HSE06 predicts that the neutral V(O) defect (site 1 of 3) in O5PdTe2 (C2/c) (32-atom cell) has a mean outward shift of the defect site's first shell of neighbours of -0.320 Å and a largest shift of a host atom of 0.360 Å.